RPBE on r2SCAN geometries predicts that slip by 1/2[1-10] on (110) in ZrN (Fm-3m) (under 3% compressive strain along the plane's normal, counting the work against that constant stress) (remark: not checked against measurements) has an unstable stacking energy, atoms relaxed only perpendicular to the fault plane of 1826 mJ/m². DD-r2SCAN gives a cobalt interstitial defect (Co_i) in silicon-I (net magnetization 2 μB (q = +1), 1 μB (q = 0)) (remark: the spin is unsure) an ε(+/0) − Ev of 0.99 eV and an Ec − ε(+/0) of 0.16 eV. In the lab, Si (Fd-3m) shows a defect level above the valence band of 0.31 eV (for Co, donor, assigned to interstitial Co, site assignment unconfirmed). DFT-r2SCAN gives Ge_3≡Ge• + F near the HfO2/Ge(001) interface (at a depth of 0.6 Å in Ge, measured from interface 2 between its lower (001) face and HfO2) (remark: one site in one model; the site was built around H, so may be tight; a lower structure may be missing; the passivant also bonds to other atoms; not checked against measurements) an Eb (positive if bound) vs. F_i at a depth of 7.1 Å in Ge, at EF = Ev(Ge) of 2.05 eV, a F binding energy referenced to an interstitial site 7.1 Å inside the Ge (Fermi level at the center of the Ge bandgap, positive if favorable) of 1.79 eV and an Eb (relative to F_i at 7.1 Å depth in Ge, EF = EC of Ge, positive if bound) of 1.53 eV. r2SCAN on r2SCAN+rVV10 geometries predicts that a free-standing (011) film of 5 cation layers cut from polar orthorhombic (Pmn21) HfO2 (indexed on a 3.4 × 5.1 × 3.8 Å cell, with 1 × (OH⁻ added on the positive face and H⁺ added on the negative face) per 43 Å² cell, faces named by its polarization as cut) (remark: not checked against measurements; the film left that phase as it relaxed, and what it became depends on the search) has a slab energy in excess of the bulk crystal and free H2O at 0 K, divided by the total area of both surfaces of 0.917 J m-2 and an E_form from bulk monoclinic P21/c and free molecular H2O at 0 K of 373.6 meV per cation. transition-state theory on r2SCAN+rVV10 predicts that the reaction SiH2Cl2(g) → SiH2Cl* + Cl* (dissociative adsorption) at the two atoms of one dimer (bare Si and bare Si) on otherwise H-covered Si(001)-2×1, with one As atom just under the site (2.36 nm² cell) (remark: this method missed its lab check on barriers; a barrierless path may exist) has a common logarithm of the barrier-crossing frequency per free site, in s⁻¹, from the gas at 1 Torr and 400 °C of 1.4, a common logarithm of the barrier-crossing frequency per free site, in s⁻¹, from the gas at 1 Torr and 600 °C of 1.5, a common logarithm of the barrier-crossing frequency per free site, in s⁻¹, from the gas at 1 Torr and 800 °C of 1.5, a common logarithm of the barrier-crossing frequency per free site, in s⁻¹, from the gas at 1 Torr and 1000 °C of 1.6, a log10 of the rate constant in s⁻¹ from the adsorbed state at 400 °C of 9.8 and a log10 of the rate constant in s⁻¹ from the adsorbed state at 600 °C of 10.3. DFT-r2SCAN gives a Si dangling bond (backed by three Si) near the interface of SiO2 on Si(001) (0.7 Å into the Si from interface 2, total charge 0, reaction: Si• + H2 → Si-H + H) (remark: one path at one site in one model; the released atom ends up bonded, not free; an end point may not be fully relaxed; the same calculation in HSE06 missed its lab check) an energy of reaction (final minus initial state) of 0.10 eV. DFT-r2SCAN predicts that the recoil ejection of Br from the surface of clean Cu(111) surface after addition of 1.5 Br/nm² (T = 0 K, cell area A = 0.66 nm², outward recoil ⊥ surface, outermost Br bound to 3 substrate Cu atoms) (remark: this method missed its lab check on differences between elements' cohesive energies) has an energy to remove a neutral Br atom to infinity without relaxation of 3.22 eV. HSE06 on r2SCAN geometries predicts that a Ga atom (bonded to 4 O; 3.08 Å from the defect) at an O vacancy holding one H (charge -1; as H on metal; the missing O was bonded to 1 In, 2 Ga and 1 Zn; nearest metals Ga at 1.6 Å, In at 1.8 Å, Ga at 2.1 Å, Zn at 2.6 Å and Zn at 3.6 Å) in amorphous In-Ga-Zn oxide (In:Ga:Zn = 1:2:1) (remark: such values missed their lab check; a learned potential made the glass; metals trap two of the electrons, and in HSE06 such forms are almost never as stable as charge +1) has a ⁷¹Ga quadrupolar coupling constant C_Q of 18.7 MHz. r2SCAN+rVV10 predicts that the etch step (*O)3Si(OH) + HF(g) + H2O(g) → (*O)3SiF + H2O(g) + H2O(g) (HF replacing OH, with H2O as the proton's relay) on a-SiO2 slab carrying 1.4 free OH per nm² of surface (four-coordinate Si site, Si-O = 1.62/1.64/1.64/1.66 Å in the initial state, 1.62 Å bond dissociates, 1.45 nm² periodic cell) (remark: this method missed its lab check on barriers; one patch of a glass that a learned potential made; one site of one small amorphous model; other bonds change too; the surface is metastable, as it has a lower form) has an energy of the transition state with respect to the infinitely separated reactants of -0.54 eV, an Ea,rev (from adsorbed products) of 0.76 eV and a largest forward energy span between any two states of the reaction profile, including desorption of 0.88 eV. ωB97M-V//ωB97X-D3(BJ) predicts that the gas-phase ion-pair formation e⁻ + IrCp(CO)(PH3) → Ir(CO)(PH3)⁺ + Cp⁻ + e⁻ (remark: not checked against measurements) has a thermodynamic energy threshold E_thr at 0 K of 9.73 eV. RPBE//rev-vdW-DF2 gives the decomposition of surface-bound MoI3 to surface-bound MoI2 and iodine adatom on Mo(111) an energy barrier for the surface reaction from the adsorbed initial state of 0.35 eV. harmonic transition-state theory on rev-vdW-DF2 gives the reaction MoBr4* + Si* → MoBr3* + SiBr* on Mo/Si-terminated tetragonal MoSi2(110) (remark: this method missed its lab check on barriers) a log₁₀(k1/s⁻¹), forward step, per site with θ = 1 for each adsorbed reactant, T = 200 °C of 1.8, a log₁₀(k1/s⁻¹), forward step, per site with θ = 1 for each adsorbed reactant, T = 300 °C of 3.8, a log₁₀(k1/s⁻¹), forward step, per site with θ = 1 for each adsorbed reactant, T = 400 °C of 5.2 and a lg(k_rev/s⁻¹) at 300 °C, site-normalised, unit coverages of 10.0.